Simulation summary

Task: estimate the transition-state theory on r2SCAN+rVV10 result for the reaction Mo(CO)6 → MoC6O6(NH2)* (in which the surface's Si-N bond parts, with what it took from the surface in brackets) at a full inhibitor layer of butylamine (bound by BuNH2 → C4H11N*; 1.7 per nm²) on amorphous Si₃N₄, surface groups: 4.3 NH₂/nm² + 4.3 NH/nm² (1.16 nm² surface unit cell, gas-phase pressure of 10 Pa) (remark: not checked against measurements; its edge-sharing tetrahedra may be unusually reactive; one patch of a glass that a learned potential made; the product can fall back, so it assumes a further step that takes 1 s; the slab has a lower form; with estimated vibrations).
Answer: log10 of the net turnover frequency in s⁻¹ at 150 °C, neglecting competing reactions -8.6, log10 of the net turnover frequency in s⁻¹ at 250 °C, neglecting competing reactions -7.5 and log10 of the net turnover frequency in s⁻¹ at 350 °C, neglecting competing reactions -7.6

Q: What does transition-state theory on rev-vdW-DF2//r2SCAN+rVV10 give for the reaction O-H* + MoO2Cl2 → O-MoO2Cl* + HCl at a full inhibitor layer of trimethoxy(propyl)silane (bound by Si(nPr)(OMe)3 + H* → SiC5H13O2* + CH4O; 2.0 per nm²) on OH-terminated amorphous TiO₂ (4.1 OH nm⁻²) (1.46 nm² surface unit cell, gas-phase pressure of 10 Pa) (remark: not checked against measurements; from a constrained structure, not a true saddle; one patch of a glass that a learned potential made; the products lie above the transition state; with estimated vibrations)?
A: The log10 of the net turnover frequency in s⁻¹ at 250 °C, neglecting competing reactions is 4.0, the log10 of the net turnover frequency in s⁻¹ at 400 °C, neglecting competing reactions is 3.2 and the log10 of the net turnover frequency in s⁻¹ at 550 °C, neglecting competing reactions is 2.6.

Task: estimate the transition-state theory on rev-vdW-DF2//r2SCAN+rVV10 result for the reaction C4H9S* + H2O → BuSH + OH* at a full inhibitor layer of butanethiol (bound by BuSH → C4H9S* + ½ H2; 5.7 per nm²) on bare (0001) face of ruthenium (1.57 nm² surface unit cell, gas-phase pressure of 10 Pa) (remark: r2SCAN+rVV10 missed its lab check on layers' densities and losses; a higher saddle may lie on the way; the loss may only thin the layer).
Answer: log10 of the net turnover frequency in s⁻¹ at 150 °C, neglecting competing reactions -16.6, log10 of the net turnover frequency in s⁻¹ at 250 °C, neglecting competing reactions -12.1, log10 of the net turnover frequency in s⁻¹ at 350 °C, neglecting competing reactions -9.1 and log10 of the net turnover frequency in s⁻¹ at 450 °C, neglecting competing reactions -7.0

Task: estimate the transition-state theory on optB88-vdW//r2SCAN+rVV10 result for the reaction Mo(C6H6)2 → C12H11Mo* + H* (by C-H scission, on the surface's metal atoms) at a full inhibitor layer of acetylacetone (enol) (bound by Hacac → C5H7O2* + ½ H2; 3.4 per nm²), less one molecule per cell, on clean (100)-oriented TiN surface (1.78 nm² surface unit cell, gas-phase pressure of 10 Pa) (remark: not checked against measurements; a structure isn't fully relaxed; from a constrained structure, not a true saddle; its electronic state is in doubt; the final products' energy is unknown; with estimated vibrations).
Answer: log10 of the net turnover frequency in s⁻¹ at 150 °C, neglecting competing reactions -28.1, log10 of the net turnover frequency in s⁻¹ at 250 °C, neglecting competing reactions -22.7 and log10 of the net turnover frequency in s⁻¹ at 350 °C, neglecting competing reactions -19.0

Q: What does transition-state theory on rev-vdW-DF2//r2SCAN+rVV10 give for the reaction [CH3O3S]* + MoCl5 → Cl* + [CH3O3S]MoCl4* at a full inhibitor layer of methanesulfonic acid (bound by MeSO3H → CH3SO3* + ½ H2; 5.9 per nm²), less one molecule per cell, on bare Mo(110) (1.54 nm² cell, gas at 10 Pa) (remark: not checked against measurements; each molecule is taken to wait as the bound ion; from a constrained structure, not a true saddle; the adsorbed precursor is ionized, so this holds only at about one per cell; the product can fall back, so it assumes a further step that takes 1 s; the reference layer relaxed to a lower form; the top may be a constrained point on the way into the layer; with estimated vibrations)?
A: The log10 of the net turnover frequency in s⁻¹ at 250 °C, neglecting competing reactions is -11.8, the log10 of the net turnover frequency in s⁻¹ at 400 °C, neglecting competing reactions is -9.4 and the log10 of the net turnover frequency in s⁻¹ at 550 °C, neglecting competing reactions is -7.9.

Task: estimate the transition-state theory on HSE06-D3(BJ)//r2SCAN+rVV10 result for the reaction HfCl4 → HfCl3* + Cl* at a full inhibitor layer of 3-hexyne (bound by hexyne + H* → C6H11*; 2.5 per nm²) on amorphous HfO2 with 6.7 OH per nm² (1.19 nm² cell, gas at 10 Pa) (remark: not checked against measurements; a lower path may exist; from a constrained structure, not a true saddle; includes a rearrangement of the surface; one patch of a glass that a learned potential made; the product can fall back, so it assumes a further step that takes 1 s; the top may be a constrained point on the way into the layer; with estimated vibrations).
Answer: log10 of the net turnover frequency in s⁻¹ at 150 °C, neglecting competing reactions -5.9, log10 of the net turnover frequency in s⁻¹ at 250 °C, neglecting competing reactions -3.3 and log10 of the net turnover frequency in s⁻¹ at 350 °C, neglecting competing reactions -3.5

Task: estimate the transition-state theory on r2SCAN+rVV10 result for the reaction [C5H7O2]* + AlMe2(OiPr) → Me* + [C5H7O2]AlMe(OiPr)* (AlMe2(OiPr) = isopropoxodimethylaluminium) at a full inhibitor layer of acetylacetone (enol) (bound by Hacac + OH* → C5H7O2* + H2O; 3.6 per nm²), less one molecule per cell, on OH-terminated amorphous Al₂O₃ (7.2 OH nm⁻²) (1.11 nm² surface unit cell, gas-phase pressure of 10 Pa) (remark: not checked against measurements; a higher saddle may lie on the way; one patch of a glass that a learned potential made; the product can fall back, so it assumes a further step that takes 1 s; the slab has a lower form; with estimated vibrations).
Answer: log10 of the net turnover frequency in s⁻¹ at 150 °C, neglecting competing reactions -7.2, log10 of the net turnover frequency in s⁻¹ at 250 °C, neglecting competing reactions -8.9 and log10 of the net turnover frequency in s⁻¹ at 350 °C, neglecting competing reactions -10.1

Task: estimate the transition-state theory on optB88-vdW//r2SCAN+rVV10 result for the reaction Mo(NMe2)4 → C8H23MoN4* + H* (by C-H scission; Mo(NMe2)4 = tetrakis(dimethylamido)molybdenum) at a full inhibitor layer of butanethiol (bound by BuSH → C4H9* + S* + ½ H2; 2.7 per nm²), less one molecule per cell, on bare (110) face of tungsten (1.48 nm² surface unit cell, gas-phase pressure of 10 Pa) (remark: not checked against measurements; an unconfirmed saddle; assumes that the H is carried off; its electronic state is in doubt; with estimated vibrations).
Answer: log10 of the net turnover frequency in s⁻¹ at 150 °C, neglecting competing reactions 1.2, log10 of the net turnover frequency in s⁻¹ at 250 °C, neglecting competing reactions 0.5 and log10 of the net turnover frequency in s⁻¹ at 350 °C, neglecting competing reactions -0.6

Task: estimate the transition-state theory on HSE06-D3(BJ)//r2SCAN+rVV10 result for the reaction N-H* + SiH4 → N-SiH3* + H2 on amorphous Si₂N₂O surface model with NH₂, OH and NH groups at respective areal densities of 1.7, 3.4 and 3.4 nm⁻² (1.18 nm² surface unit cell, gas-phase pressure of 10 Pa) (remark: r2SCAN+rVV10 missed its lab check on sticking probabilities; its edge-sharing tetrahedra may be unusually reactive; one patch of a glass that a learned potential made; the slab has a lower form; with estimated vibrations).
Answer: log10 of the net turnover frequency in s⁻¹ at 150 °C, neglecting competing reactions -13.0, log10 of the net turnover frequency in s⁻¹ at 250 °C, neglecting competing reactions -10.4, log10 of the net turnover frequency in s⁻¹ at 350 °C, neglecting competing reactions -8.6 and log10 of the net turnover frequency in s⁻¹ at 450 °C, neglecting competing reactions -7.3

Task: estimate the transition-state theory on optB88-vdW//r2SCAN+rVV10 result for the reaction [C5H4N]* + HfCp(NMe2)3 → NMe2* + [C5H4N]Hf(C5H5)(NMe2)2* (HfCp(NMe2)3 = (cyclopentadienyl)tris(dimethylamido)hafnium) at a full inhibitor layer of pyridine (bound by pyridine → C5H4N* + ½ H2; 4.7 per nm²), less one molecule per cell, on bare Cu(111) (1.48 nm² cell, gas at 10 Pa) (remark: not checked against measurements; a surface atom is drawn up, over an unknown barrier; from a constrained structure, not a true saddle; the final products' energy is unknown; with estimated vibrations).
Answer: log10 of the net turnover frequency in s⁻¹ at 150 °C, neglecting competing reactions -25.5, log10 of the net turnover frequency in s⁻¹ at 250 °C, neglecting competing reactions -21.2 and log10 of the net turnover frequency in s⁻¹ at 350 °C, neglecting competing reactions -18.1

Task: estimate the transition-state theory on rev-vdW-DF2//r2SCAN+rVV10 result for the reaction HfCl4 → HfCl3* + Cl* on clean (100)-oriented TiC surface (1.21 nm² surface unit cell, gas-phase pressure of 10 Pa) (remark: this method missed its lab check on sticking probabilities; the product can fall back, so it assumes a further step that takes 1 s).
Answer: log10 of the net turnover frequency in s⁻¹ at 150 °C, neglecting competing reactions -16.6, log10 of the net turnover frequency in s⁻¹ at 250 °C, neglecting competing reactions -13.1, log10 of the net turnover frequency in s⁻¹ at 350 °C, neglecting competing reactions -10.8 and log10 of the net turnover frequency in s⁻¹ at 450 °C, neglecting competing reactions -9.1

Task: estimate the transition-state theory on r2SCAN+rVV10 result for the reaction O-H* + RuCp2 → O-Ru(C5H5)* + CpH (RuCp2 = bis(cyclopentadienyl)ruthenium) at a full inhibitor layer of butylphosphonic acid (bound by BuPO3H2 + OH* → PC4H10O3* + H2O; 0.7 per nm²) on methylated amorphous SiO2 (a model of SiOCH), with 2.8 Si-CH3 and 1.4 OH per nm² (1.45 nm² cell, gas at 10 Pa) (remark: not checked against measurements; one patch of a glass that a learned potential made; the slab may have a lower form; with estimated vibrations).
Answer: log10 of the net turnover frequency in s⁻¹ at 150 °C, neglecting competing reactions -26.0, log10 of the net turnover frequency in s⁻¹ at 250 °C, neglecting competing reactions -20.2 and log10 of the net turnover frequency in s⁻¹ at 350 °C, neglecting competing reactions -16.2

Q: What does transition-state theory on optB88-vdW//r2SCAN+rVV10 give for the reaction AsH3 → AsH2* + H* on buckled-dimer p(2×2) phase of the clean (100) face of silicon (1.18 nm² surface unit cell, gas-phase pressure of 10 Pa) (remark: r2SCAN+rVV10 missed its lab check on sticking probabilities; a by-product's leaving isn't counted; a lower path may exist)?
A: The log10 of the net turnover frequency in s⁻¹ at 150 °C, neglecting competing reactions is 4.5, the log10 of the net turnover frequency in s⁻¹ at 250 °C, neglecting competing reactions is 4.4, the log10 of the net turnover frequency in s⁻¹ at 350 °C, neglecting competing reactions is 4.2 and the log10 of the net turnover frequency in s⁻¹ at 450 °C, neglecting competing reactions is 2.4.

Task: estimate the transition-state theory on rev-vdW-DF2//r2SCAN+rVV10 result for the reaction [C4H9S]* + HfCl4 → Cl* + [C4H9S]HfCl3 at a full inhibitor layer of butanethiol (bound by BuSH + OH* → C4H9S* + H2O; 5.6 per nm²) on Cu₂O(100) slab with 5.6 bridge-bonded OH per nm² (native Cu oxide model) (1.43 nm² surface unit cell, gas-phase pressure of 10 Pa) (remark: not checked against measurements; from a constrained structure, not a true saddle; the final products' energy is unknown; with estimated vibrations).
Answer: log10 of the net turnover frequency in s⁻¹ at 150 °C, neglecting competing reactions -44.9, log10 of the net turnover frequency in s⁻¹ at 250 °C, neglecting competing reactions -36.4 and log10 of the net turnover frequency in s⁻¹ at 350 °C, neglecting competing reactions -30.5

Q: What does transition-state theory on optB88-vdW//r2SCAN+rVV10 give for the reaction GeH4 → GeH3* + H* (opening one of the surface's Si-Ge bonds) on H/Si₀.₅Ge₀.₅(100)-(2×1) (two H per dimer, one on each atom) (1.22 nm² surface unit cell, gas-phase pressure of 10 Pa) (remark: r2SCAN+rVV10 missed its lab check on sticking probabilities; one random arrangement of the alloy; with estimated vibrations)?
A: The log10 of the net turnover frequency in s⁻¹ at 150 °C, neglecting competing reactions is -17.2, the log10 of the net turnover frequency in s⁻¹ at 250 °C, neglecting competing reactions is -13.4, the log10 of the net turnover frequency in s⁻¹ at 350 °C, neglecting competing reactions is -10.8 and the log10 of the net turnover frequency in s⁻¹ at 450 °C, neglecting competing reactions is -9.0.

Task: estimate the transition-state theory on r2SCAN+rVV10 result for the reaction O-H* + MoO2Br2 → O-MoO2Br* + HBr on amorphous WO₃ with 4.1 × 10¹⁴ OH/cm² (model of W native oxide) (1.46 nm² surface unit cell, gas-phase pressure of 10 Pa) (remark: this method missed its lab check on sticking probabilities; one patch of a glass that a learned potential made).
Answer: log10 of the net turnover frequency in s⁻¹ at 150 °C, neglecting competing reactions 1.0, log10 of the net turnover frequency in s⁻¹ at 250 °C, neglecting competing reactions 0.5, log10 of the net turnover frequency in s⁻¹ at 350 °C, neglecting competing reactions 0.3 and log10 of the net turnover frequency in s⁻¹ at 450 °C, neglecting competing reactions 0.1

Task: estimate the transition-state theory on HSE06-D3(BJ)//r2SCAN+rVV10 result for the reaction O-H* + MoCl5 → O-MoCl4* + HCl at a full inhibitor layer of acetylacetone (enol) (bound by Hacac + OH* → C5H7O2* + H2O; 3.1 per nm²), less one molecule per cell, on OH-terminated amorphous Ta₂O₅ (4.7 OH nm⁻²) (1.27 nm² surface unit cell, gas-phase pressure of 10 Pa) (remark: not checked against measurements; one patch of a glass that a learned potential made; the slab has a lower form; with estimated vibrations).
Answer: log10 of the net turnover frequency in s⁻¹ at 250 °C, neglecting competing reactions 4.1, log10 of the net turnover frequency in s⁻¹ at 400 °C, neglecting competing reactions 4.1 and log10 of the net turnover frequency in s⁻¹ at 550 °C, neglecting competing reactions 4.0

Q: What does transition-state theory on optB88-vdW//r2SCAN+rVV10 give for the reaction NH2* + AcOH → OAc* + NH3 (AcOH = acetic acid) on AlN(0001) with 3/4 ML NH₂ and 1/4 ML NH₃ on the top-layer Al atoms (1.00 nm² surface unit cell, gas-phase pressure of 10 Pa) (remark: r2SCAN+rVV10 missed its lab check on sticking probabilities; a lower path may exist; the polar slab has an unscreened field; with estimated vibrations)?
A: The log10 of the net turnover frequency in s⁻¹ at 150 °C, neglecting competing reactions is -27.8, the log10 of the net turnover frequency in s⁻¹ at 250 °C, neglecting competing reactions is -22.5, the log10 of the net turnover frequency in s⁻¹ at 350 °C, neglecting competing reactions is -18.9 and the log10 of the net turnover frequency in s⁻¹ at 450 °C, neglecting competing reactions is -16.3.

Q: What does transition-state theory on optB88-vdW//r2SCAN+rVV10 give for the reaction Ge-H* + Ge2H6 → Ge-GeH3* + GeH4 on Ge(100)-(2×1) with H-Ge-Ge-H surface dimers (one H per dimer atom) (1.28 nm² surface unit cell, gas-phase pressure of 10 Pa) (remark: r2SCAN+rVV10 missed its lab check on sticking probabilities; a lower path may exist; with estimated vibrations)?
A: The log10 of the net turnover frequency in s⁻¹ at 150 °C, neglecting competing reactions is -16.8, the log10 of the net turnover frequency in s⁻¹ at 250 °C, neglecting competing reactions is -13.5, the log10 of the net turnover frequency in s⁻¹ at 350 °C, neglecting competing reactions is -11.2 and the log10 of the net turnover frequency in s⁻¹ at 450 °C, neglecting competing reactions is -9.6.

Q: What does transition-state theory on ωB97M-V//r2SCAN+rVV10 give for the reaction [C5H7O2]* + Ru(tmm)(CO)3 → [C5H7O2]Ru(tmm)(CO)2* + CO (Ru(tmm)(CO)3 = tricarbonyl(trimethylenemethane)ruthenium) at a full inhibitor layer of acetylacetone (enol) (bound by Hacac + OH* → C5H7O2* + H2O; 3.0 per nm²), less one molecule per cell, on hydroxylated (1̄11) surface of monoclinic ZrO₂, with 4.5 bridging OH groups per nm² (1.33 nm² surface unit cell, gas-phase pressure of 10 Pa) (remark: not checked against measurements; from a constrained structure, not a true saddle; the reference layer relaxed to a lower form; with estimated vibrations)?
A: The log10 of the net turnover frequency in s⁻¹ at 150 °C, neglecting competing reactions is -20.6, the log10 of the net turnover frequency in s⁻¹ at 250 °C, neglecting competing reactions is -16.7 and the log10 of the net turnover frequency in s⁻¹ at 350 °C, neglecting competing reactions is -14.1.